r²SCAN+rVV10 gives the (10-10) surface of ThNiIn (P-62m) (12.5 Å film) a workfunction of 3.18 eV.